Simulation summary

At the GGA-PBEsol level, triclinic Cs2Ti2TeSe3 [P1, no. 1] shows a K_0 of 14 GPa.
According to HSE, neutral interstitial nitrogen in monoclinic Li3H3N2 [Pm, no. 6] (32-atom supercell, referenced to the pure elements) (remark: doubtful: it includes the strain energy of another functional's geometry) has a defect formation enthalpy ΔH_f of 2.09 eV.